DFT results

the RPA on formation and cohesion (on PBEsol's orbitals) run on barium aluminum germanide (BaAl2Ge2) (No. 139) finished: RPA formation energy = -0.47 eV per atom, RPA cohesive energy = 3.57 eV per atom